| crystal | space group | system | method | remark | volume [A^3/atom] |
|---|---|---|---|---|---|
| YAgGa2Al | #119 | - | PET-OMat-S (machine-learned potential) | - | 19 |
| Na4HClBr2 | P2/m | - | DFT-LDA | - | 21 |
| stannite Cu2HgSiTe4 | #121 | +3% biaxial strain parallel to (110) | r²SCAN | - | 29 |
| SrGa2Bi | #123 | - | LAK | - | 28 |
| Ge6SiC | #156 | - | MS0 | - | 20 |
| TiAgAl2 | #99 | - | PET-OMat-S (machine-learned potential) | - | 17 |
| MgZn2O3 | #115 | - | PET-OMAD-S (machine-learned potential) | - | 12 |
| SrCr2C2 | I4/mmm | -1% biaxial strain in the (001) plane | HSE | doubtful | 15 |